First-principles data

Formula  Space group  Case  Functional  Calculated band gap [eV]  measured
Na$_5$NiSO$_2$  P4/mmm, #123  +1% isotropic strain within the (100) plane  PBEsol  0.00  -
CdZn$_5$S$_6$  P3m1, #156  -  PBEsol0  3.59  -
InP  -  -1.2% isotropic strain within the (001) plane  r2SCAN0  2.41  unstrained InP (cubic (-43m), F-43m): band gap = 1.35 eV
SnGe$_2$SiO$_8$  Pmmm, #47  +2% [010] uniaxial strain  PBE  1.07  -
ZrO$_2$  Pca2$_1$, #29  -  RPBE  3.90  ZrO2 (phase not stated): band gap = 5.8 eV (gate oxide)
In8Te3Se3S2  Pm  -1% biaxial strain in the (001) plane  r2SCAN+D3(BJ)  0.90  -
HfTi3O8  C222  -  HSEsol  3.68  -
ZrS$_2$  I4$_1$/amd, #141  -  HSE06@PBE  1.41  ZrS2 (phase not stated): band gap = 1.7 eV (bulk)
GaBAs$_2$  P-4m2, #115  -  HSE06  1.18  -
MnAu$_2$  I4/mmm, #139  -  LDA  0.00  -
Cu4Al3  C2/m  -2% biaxial strain in the (001) plane  PBEsol  0.00  unstrained Cu4Al3 (monoclinic): band gap = 0 eV (metallic, no gap)
InGa3Te4  P3m1  -  PBEsol+D3(BJ)  0.15  -
AcH$_2$  Fm-3m, #225  -1.5% [111] uniaxial strain  LDA+SOC  0.00  -
GaAl$_4$As$_5$  R3m, #160  uniaxial [0001] strain of +2.4%, laterally clamped  PBEsol  1.08  -
VSn$_3$S$_8$  -  2D sheet, biaxial in-plane strain ε = +1.5%  PBE  0.00  -
MgCdWGeO$_6$  R3, #146  -  HSE06@PBE  2.77  -